beta-Ga2O3 (C2/m), N on O's site, charge 0, spin 1/2, on the O site with 3 Ga at a mean 1.87 Å, about Cs symmetry, nucleus: Ga with 4 O at 1.83 to 1.86 Å, 3.39 Å from the atom with the most spin, mean of 2 alike by r2SCAN on HSE06 geometries => Voronoi spin population of the atom -0.001 electrons
beta-Si3N4 (P63/m), interstitial Fe, charge 0, spin 1, about S6 symmetry, nucleus: Fe with 6 N at 2.47 to 2.48 Å and 6 Si at 2.77 Å, part of the defect and with the most spin by r2SCAN on HSE06 geometries => Voronoi spin population of the atom 2.188 electrons
4H-carborundum, boron-oxygen pair (B_C–Oᵢ), 4H polytype, charge 0, spin 1/2, on the hexagonal site of C, about Cs symmetry, nucleus: Si with 4 C at 1.88 to 1.89 Å, 4.66 Å from the atom with the most spin by PBEsol on HSE06 geometries (remark: this charge is never the stable one) => Voronoi spin population of the atom 0.030 electrons
zinc-blende SiGe (F4̄3m), carbon at an interstitial site, an ordered alloy, charge -1, spin 1/2, about Cs symmetry, nucleus: Ge with 4 Si at 2.37 to 2.40 Å, 3.72 Å from the atom with the most spin, mean of 2 alike by PBEsol on HSE06 geometries => Voronoi spin population of the atom 0.025 electrons
diamond-cubic Ge (Fd-3m), vacancy of Ge next to a vacancy of Ge, at the measured lattice, charge -2, spin 1, about C2h symmetry, nucleus: Ge with 4 Ge at 2.45 to 2.46 Å, 6.19 Å from the atom with the most spin, mean of 4 alike by r2SCAN on HSE06 geometries (remark: the ground state is unsure; probably depends on the cell's size) => Voronoi spin population of the atom 0.016 electrons
diamond cubic Si (Fd-3m), interstitial Ru, charge -1, spin 1/2, about D2d symmetry, nucleus: Si with 4 Si at 2.36 Å, 6.09 Å from the atom with the most spin, mean of 8 alike by HSE06 hybrid DFT => Voronoi spin population of the atom 0.000 electrons
alpha-quartz silicon(IV) oxide (P3₂21), carbon-vacancy pair (C_Si–V_O), charge -1, spin 1/2, about C1 symmetry, nucleus: Si with 5 O at 1.64 to 1.88 Å, 2.79 Å from the atom with the most spin by PBEsol on HSE06 geometries => Voronoi spin population of the atom 0.020 electrons
Si₂N₂O (disilicon dinitride oxide) (Cmc2₁), substitutional zinc on the silicon site, charge +1, spin 3/2, about C1 symmetry, nucleus: Si with 1 O at 1.61 Å and 3 N at 1.70 to 1.74 Å, 1.74 Å from the atom with the most spin, mean of 3 alike by DD-PBE0 on HSE06 geometries (remark: not fully relaxed) => Voronoi spin population of the atom -0.001 electrons
rutile tin(IV) oxide, vacancy-hydrogen pair (V_Sn–Hᵢ), charge -2, spin 1/2, about C1 symmetry, nucleus: Sn with 6 O at 1.94 to 2.13 Å, 2.1 Å from the atom with the most spin by DD-PBE0 on HSE06 geometries => Voronoi spin population of the atom -0.005 electrons
m-zirconium(IV) oxide, carbon-vacancy pair (C_O–V_O), charge -1, spin 1/2, on the O site with 4 Zr at a mean 2.21 Å and the O site with 3 Zr at a mean 2.09 Å, about C1 symmetry, nucleus: Zr with 6 O at 2.04 to 2.28 Å, with the most spin by r2SCAN on HSE06 geometries => Voronoi spin population of the atom 0.331 electrons
monoclinic HfO2 (P21/c), interstitial Ni, charge +1, spin 1/2, about Ci symmetry, nucleus: Hf with 7 O at 2.08 to 2.24 Å and 1 Ni at 2.48 Å, 2.48 Å from the atom with the most spin, mean of 2 alike by DD-PBE0 on HSE06 geometries => Voronoi spin population of the atom -0.013 electrons
alpha-aluminum(III) oxide, nitrogen at an interstitial site, charge +2, spin 1/2, about C1 symmetry, nucleus: O with 4 Al at 1.87 to 1.93 Å, 2.28 Å from the atom with the most spin by r2SCAN on HSE06 geometries (remark: a lower, rearranged state exists) => Voronoi spin population of the atom 0.037 electrons